Calculated properties

| Crystal | Symmetry | System | Method | Remark | Result |
|---|---|---|---|---|---|
| diffusion of the interstitial C along the coincidence interface of RhAl(110) with O-terminated α-quartz SiO2(0001) | - | matched at 10:6 surface cells, rotated by 0°, SiO2 strained by 0.9% and -1.1% | DFT (r2SCAN) | this method missed its lab check; an idealized interface; metastable, as the host can rebuild around the defect | migration barrier along [001] 2.50 eV; migration barrier along [1$\bar{1}$0] 2.50 eV; lowest activation energy for migration along the boundary minus that in the bulk 1.93 eV; migration barrier in the easiest direction minus the bulk's, plus the segregation energy -2.17 eV |
| wurtzite AlN | P63mc | S on N's site, charge 0, spin 1/2, about Cs symmetry, nucleus: Al with 4 N at 1.86 to 1.90 Å, 4.99 Å from the atom with the most spin, mean of 2 alike | DD-PBE0 on HSE06 geometries | the isotropic part lacks core polarization | ²⁷Al Fermi contact coupling A$_{iso}$ 39.2 MHz; ²⁷Al dipolar hyperfine coupling b (A$_∥$ = a$_{iso}$ + 2b) 1.49 MHz |
| an extra Y atom in organosilicate glass (SiCOH) with CH2 as a quarter of its bridges | - | charge +3, Fermi level at mid-gap, mean over cells' lowest sites | HSE06 on r2SCAN geometries | not checked against measurements; the glass is a bond-switching model | insertion energy relative to an isolated Y atom -1.82 eV |
| a-In-Ga-O (In:Ga = 1:5) containing an F_i defect | - | mean over 5 sites with 2 Ga around the defect's anion | hybrid DFT (HSE06) | a learned potential made the glass; not checked against measurements; a lower hop is often missed; one hop doesn't show how mobile it is | lowest energy barrier for one F jump between sites at charge state -1 1.07 eV |
| GaN(0001), with three Cl for every four top Ga atoms | - | one impact of a neutral 25 eV Ar atom, incident along the normal, on a line that passes 1.42 Å from Cl 1.8 Å above the top and 0.16 Å from Ga 0.1 Å below the top, slab at 0 K, at the moment of the greatest force on the projectile | PBEsol on r2SCAN geometries | not checked against measurements; one trajectory, not a mean | potential energy referenced to the undisturbed surface and a distant projectile 10.22 eV |
| a Si vacancy near the interface of SiO2 on Si0.75Ge0.25(110) strained to Si | - | 2.9 Å into the Si0.75Ge0.25 from interface 1 | HISS | one site in one model; includes a wider rearrangement of the stack; its rebonding leaves an atom further out short of a bond; the same calculation in HSE06 missed its lab check | (+1/0) charge transition level above the VBM of Si$_{0.75}$Ge$_{0.25}$ 0.02 eV; (0/-2) charge transition level above the VBM of Si$_{0.75}$Ge$_{0.25}$ 1.03 eV |
| layered hexagonal (held flat) ZnO with Se on 8.33% of the anion sites | - | stress-free, Zn48O44Se4 cell | DFT-LDA | not checked against measurements | E − E$_{wz}$ 183.8 meV per formula unit |
| single W adatom on Ta(110) with Ni in a quarter of its top layer | - | - | RPBE | not checked against measurements; the adatom is metastable, as it's lower once it enters or rearranges the surface; it may sink or react before it hops; the added element's arrangement is assumed | hopping diffusion barrier E$_{hop}$ along the lowest-barrier direction 1.627 eV; adatom–substrate atom exchange barrier 0.172 eV |
| all-amorphous SiO$_2$-on-InGaZnO$_4$ stack | - | Ga atom (bonded to 4 O at 1.84 to 1.97 Å; 2.0 Å from the defect's centre; 2.4 Å into the amorphous InGaZnO4 from the interface) at an O vacancy (charge +2; 2.2 Å into the amorphous InGaZnO4 from the interface) in a stack | r2SCAN ΔSCF on HSE06 geometries | atoms' shifts narrowly missed their lab check; one small model of the interface; includes a wider rearrangement of the stack; an unsure alignment; the defect has rebonded away from its first site | Ga 2p binding energy shift with respect to the same atom without the defect 0.29 eV |
| bare W(110) | - | C atom (bonded to H, O and 2 C) of intact adsorbed AlMe2(OiPr), coverage 0.88 per nm² | r2SCAN ΔSCF on r2SCAN+rVV10 geometries | its lab check passed, but had no case like this; at best metastable, as a reacted form is lower | C 1s core-level binding energy relative to E$_F$ (calibrated against one experimental peak) 286.24 eV |
| pristine Cu(110) slab | - | band of the Mo-O stretch of O bonded to two Cu and Mo (one mode per cell) at the reacting site after the step MoO2Cl2 → MoO2Cl* + Cl*, 1.1 nm² surface cell | rev-vdW-DF2 | the product may have lower forms | average length of the bonds undergoing the stretching vibration 1.815 Å |
| zinc-blende indium phosphide | - | interstitial N (N$_{i}$) diffusion, path: the lowest for long-range travel, charge +1 | DFT (PBEsol) | a change of spin could lower the barrier; a rival form or path lies close; the same calculation in r2SCAN missed its lab check | volume of migration, defined as +∂E$_m$/∂p -2.0 Å3; lowest slope of migration energy vs. tensile biaxial strain in the (001) plane among hop orientations -49 meV/%; highest slope of migration energy vs. tensile biaxial strain in the (001) plane among hop orientations 119 meV/%; min. dE_m/dε over orientations (uniaxial stress ∥ [110], tensile ε > 0) -24 meV/%; maximum strain derivative of the migration barrier over orientations, uniaxial stress along [110] (tensile strain positive) 68 meV/% |
| amorphous InGaO_x (In/Ga = 1/2) | - | hydroxyl's O at interstitial H (charge -1; with two electrons trapped on metals) | LAK ΔSCF on r2SCAN geometries | a learned potential made the glass; some sites may ionize in a larger cell; some sites aren't minima in HSE06; most sites include a lasting rearrangement of the glass; most sites are probably less stable than at charge +1 | O 1s XPS BE shift variability between sites (1 SD, n = 33) 0.45 eV |
| protonolysis reaction RuF₅(g) + CH₃CH₂OH(g) → Ru(CH₃CH₂O)F₄(g) + HF(g) | - | - | ωB97M-V//ωB97X-D3(BJ) | - | Eckart tunneling correction factor for the highest transition state at 100 °C 1; Eckart tunneling correction factor for the highest transition state at 200 °C 1; Eckart tunneling correction factor for the highest transition state at 300 °C 1; Eckart tunneling correction factor for the highest transition state at 400 °C 1 |
| amorphous In-Ga-Zn oxide (In:Ga:Zn = 1:2:1) | - | Ga atom (neighbours O at 1.84, 1.89, 1.94, 2.04 and 2.04 Å; nearest metal Zn at 2.83 Å; 4.02 Å from the defect) at an O vacancy with one H 2.0 Å away (charge 0; as H on metal; the missing O was bonded to 2 Ga and 1 Zn; the metals nearest to the vacant site are Ga at 1.6 Å, Zn at 2.1 Å, Ga at 2.3 Å, Ga at 3.1 Å and Zn at 3.1 Å) | LAK on r2SCAN geometries | a learned potential made the glass; this form is never the stable one in HSE06 | local s spin magnetization inside the PAW sphere 0.001 electrons; on-site p spin magnetisation within the PAW radius 0.002 electrons; net spin of d character in the atom's projector augmented-wave sphere 0.001 electrons |
| wurtzite cadmium selenide | - | Pt incorporated on the Cd sublattice (Pt$_{Cd}$), Δμ$_i$ = 0 for all elements, relative to the elemental phases | r2SCAN+rVV10 with HSE06 band edges | not checked against measurements | midgap formation energy 2.92 eV; stable charge state q at midgap E$_F$ 0.00 e |
| amorphous SiO$_2$ with 4.1 F atoms/nm² | - | N atom (bonded to 3 C, and to Si of the surface) of intact adsorbed NMe3, surface coverage 0.69 nm⁻² | PBEsol ΔSCF on r2SCAN+rVV10 geometries | not checked against measurements; one small patch, and a learned potential made the glass; the surface is metastable, as it has a lower form | core-level N 1s binding-energy shift (relative to N bonded to 3 C in gaseous NMe3) 1.92 eV |
| alpha-gallium oxide | - | Zn at an interstitial site (Zn$_{i}$), q = +2 | hybrid DFT (HSE06) | - | d_Zn–O (6 nearest O) 2.04 Å; Zn–O stretching force constant for the 6 nearest O neighbors 4.5 eV/Å²; d_Zn–Ga (2 nearest Ga) 2.35 Å; Zn–Ga stretching force constant for the 2 nearest Ga neighbors 8.7 eV/Å² |
| P/β-Mo$_2$N(001) (single adatom, clean surface) | - | - | r2SCAN+rVV10 | this method missed its lab check on barriers; the slab's magnetism may be an artefact | hopping diffusion barrier E$_{hop}$ along the lowest-barrier direction 2.274 eV |
| the aqueous cleavage of the Ge-Ge bond of Ge(OH)-Ge at a corner of a ten-atom cage cut from germanium and capped with H, as on a (111) face (a cluster model of germanium) by water | - | 3 further explicit waters, in pure water, associative path | LC-ωPBE-D3(BJ)/SMD//B3LYP-D4 | this method missed its lab check | reactant-complex free energy at 25 °C, referenced to the free reactants 8.6 kJ mol⁻¹; Gibbs free energy of the first intermediate (adduct) relative to the separated reactants at 25 °C 143.1 kJ mol⁻¹; ΔG(IM2) relative to isolated reactants (bond cleaved, new group on central atom, T = 25 °C) 158.7 kJ mol⁻¹; relative Gibbs energy of IM3 at 25 °C (bond broken, new group bound to the center, separated reactants = 0) 155.6 kJ mol⁻¹; product-complex free energy at 25 °C, referenced to the free reactants 23.7 kJ mol⁻¹ |
| interstitial H near the interface of HfO2 on Ge(001) | - | 3.9 Å into the Ge from interface 1, the upper (001) face of Ge against HfO2, bonded to 1 Ge at charge +1, bonded to 1 Ge at charge -1 | hybrid DFT (HSE06) | one site in one model; one charge is only metastable; includes a wider rearrangement of the stack; not converged with the cell's size; its depth differs with its charge; this method missed its lab check; includes rebonding | energy level above the valence band of germanium for a vertical change of charge state from 0 to +1 0.32 eV; E$_{relax}$ after vertical transition (0 → +1) 2.62 eV; mass-weighted atomic displacement on charge capture or emission, ΔQ (+1/0) 34.2 amu^½ Å |
| Si–Si bond-breaking reaction of NH$_4$⁺/F⁻ with SiH(SiH$_3$)(OH)-SiH$_3$, a cluster model for silicon, in water | - | 3 extra explicit H2O, [preassociated etchant] = 1 M, associative mechanism | ωB97M-V/SMD//B3LYP-D4 | this method missed its lab check | Gibbs free energy barrier at 25 °C (largest rise from the reactants or any preceding minimum) 59.5 kJ mol⁻¹; log10 of the reaction rate per bond in 1/s from the Eyring equation at 25 °C with the preassociated etchant complex at 1 M 2.4 |
| amorphous Ga-Zn oxide (Ga:Zn = 1:1) | - | O atom (bonded to 2 Ga and 1 Zn; 3.39 Å from the defect) at an O vacancy (charge +2; the missing O was bonded to 2 Ga and 1 Zn; nearest metals Zn at 2.5 Å, Ga at 2.9 Å, Ga at 2.9 Å, Zn at 2.9 Å and Ga at 3.1 Å) | HSE06 on r2SCAN geometries | such values missed their lab check; a learned potential made the glass; includes a lasting rearrangement of the glass | C_Q(¹⁷O) 5.99 MHz |
| gas-phase protolysis MoH2Cp2 + (CH3)2NNH2 → MoH(CH3N(CH3)NH)Cp2 + H2 | - | - | transition-state theory with Eckart tunneling on ωB97M-V//ωB97X-D3(BJ) | this method missed its lab check on rates | log10 of the high-pressure-limit rate constant (cm³ molecule⁻¹ s⁻¹) at 100 °C -52.0; log10 of the high-pressure-limit rate constant (cm³ molecule⁻¹ s⁻¹) at 200 °C -44.3; log10 of the high-pressure-limit rate constant (cm³ molecule⁻¹ s⁻¹) at 300 °C -39.2; log10 of the high-pressure-limit rate constant (cm³ molecule⁻¹ s⁻¹) at 400 °C -35.6 |